Formula	System	Functional	Remark	Ground-state partial charge on W from Bader analysis [e]	q_Bader(W) with the core hole (hole charge included) [e]
bare W(110)	surface W atom (bonded to 10 W, and to I of the adsorbate; level with the adsorbate-free surface's top heavy atom; one of 2 alike) beside intact adsorbed EtI, coverage 0.88 per nm²	r2SCAN on r2SCAN+rVV10 geometries	at best metastable, as a reacted form is lower	0.04	-0.54